An added O atom (bonded to 4 Ti at 1.89 to 1.90 Å; 3.2 Å into the electrode from the electrode's outer plane) at interstitial O (3.2 Å into the electrode from the electrode's outer plane) in a stack of TiN(001)/a-HfO2/TiN(001) stack was studied in r²SCAN ΔSCF (remark: atoms' shifts narrowly missed their lab check; one small model of the interface; the stack has a lower, rebuilt form; the shift's zero is unsure by a few tenths of an eV; includes this model's interface dipole), where its O 1s XPS chemical shift from the mean binding energy 3–5.5 Å from the metal electrode in defect-free amorphous HfO2 equals -0.89 eV.
Within PBEsol ΔSCF on r²SCAN+rVV10 geometries, an O atom (bonded to H and C, and to Mo of the surface) of intact adsorbed BuOH on bare Mo(110) surface (coverage 0.89 per nm²) (remark: not checked against measurements) is found to have a core-level O 1s binding-energy shift (relative to O bonded to H and C in gaseous BuOH, after adding the adsorbate-free surface's work function) of -0.49 eV.
Within PBEsol ΔSCF on HSE06 geometries, an O atom (bonded to 1 Hf at 1.92 Å and 2 La at 2.28 to 2.33 Å; 0.9 Å into the amorphous HfO2 from the interface) in a stack of amorphous La2O3 on amorphous HfO2 (remark: atoms' shifts narrowly missed their lab check; one small model of the interface; includes this model's interface dipole) is found to have an O 1s BE shift (reference: mean peak position inside the amorphous La2O3 film) of 0.63 eV, an O 1s binding-energy shift in the initial-state approximation, referenced to the mean line inside the amorphous La2O3 layer of 0.33 eV and an electronic relaxation contribution to the O 1s BE shift from the average over interior oxygen atoms of the amorphous La2O3 of 0.30 eV.
An O atom (bonded to 2 Hf at 2.00 to 2.07 Å and 1 La at 2.46 Å; 0.2 Å into the amorphous HfO2 from the SiO2/HfO2 interface nearest the channel's lower face) in a stack of HfO2/SiO2/Si(001) stack with La doping in the dielectric was studied in PBEsol ΔSCF on HSE06 geometries (remark: atoms' shifts narrowly missed their lab check; one small model of the interface; includes this model's interface dipole), where its ΔBE(O 1s) vs. the interior mean of the a-SiO2 on the channel's top surface equals -2.15 eV, its initial-state (IS) core-level shift ΔEIS of O 1s, with the mean binding energy inside the amorphous SiO2 on the channel's top face taken as zero equals -0.86 eV and its final-state shift ΔE_final(O 1s) from the mean line inside the a-SiO2 on the upper channel surface equals -1.29 eV.
Within HSE06 ΔSCF on r²SCAN geometries, an O atom (neighbours Zn at 1.84 Å (which has 3 O), Zn at 1.92 Å (4 O), Zn at 2.01 Å (4 O), Zn at 2.12 Å (5 O); 2.83 Å from the defect) at an O vacancy (charge +2; the missing O was bonded to 2 In and 1 Zn; nearest metals In at 2.3 Å, Zn at 2.3 Å, In at 2.7 Å, Zn at 2.8 Å and Zn at 2.9 Å) in amorphous In-Zn oxide (In:Zn = 1:3) (remark: not checked against measurements; a learned potential made the glass; without the cell's charged background, about 0.2 eV higher per unit of positive charge) is found to have a ΔBE(O 1s) relative to the O mean in the defect-free film of 0.24 eV.
The O vacancy paired with substitutional C on the Si site in low quartz (silicon(IV) oxide) (charge +2, atom: O with 3 Si at 1.77 to 1.81 Å, 1.8 Å from the defect) was studied in PBEsol ΔSCF on r²SCAN geometries (remark: such values missed their lab check; an unsure alignment), where its O 1s core-electron binding energy shift (ΔCEBE) relative to the pristine lattice equals 3.41 eV.
Within r²SCAN ΔSCF on r²SCAN+rVV10 geometries, an O atom (bonded to N, and to Ti of the surface) of intact adsorbed NO on TiN(111) with a mixed O/OH termination (O:OH = 2:1) filling all sites of the next N layer (coverage 1.08 per nm²) (remark: not checked against measurements; an idealized termination; a bond of the surface opens) is found to have a ΔBE(O 1s) vs. O bonded to 2 H in gas-phase H2O, after adding the work function Φ of the adsorbate-free surface of -5.51 eV, an initial-state contribution to ΔCEBE(O 1s) w.r.t. O bonded to 2 H in an isolated H2O molecule, with the work function φ of the adsorbate-free slab added of -0.04 eV and a screening contribution to the O 1s binding energy shift with respect to O bound to 2 H in gaseous H2O, with the work function of the adsorbate-free surface added of -5.47 eV.
An O atom (bonded to 2 In at 2.09 to 2.10 Å and 1 Hf at 2.16 Å; 4.0 Å from the defect's centre; 1.4 Å into the amorphous In2O3 from the interface) at an O vacancy with added 2 F (charge 0; 0.8 Å into the amorphous In2O3 from the interface) in a stack of all-amorphous HfO2-on-In2O3 stack was studied in HSE06 ΔSCF (remark: atoms' shifts narrowly missed their lab check; one small model of the interface), where its O 1s core-level shift relative to the same atom in the defect-free structure equals -0.49 eV.